First-principles data

crystal & symmetry & theory & remark & TiAl–TiAg mixing energy (P4/mmm endmembers as reference) [meV per atom] \\
\hline
Ti4Al3Ag & I4/mmm, no. 139 & LDA (VWN) & doubtful: it includes the strain energy of another functional's geometry & -19.23 \\